Calculated properties

B3PW91 predicts that PbMg2Se2Te [Immm] (+2.25% uniaxial deformation along [001], cell otherwise fixed) has a calculated band gap of 1.4 eV.
DD-r²SCANH predicts that C8H6BrN3O2 [P-1] ((001) in-plane biaxial strain of +2.4%) has a calculated band gap of 5.4 eV.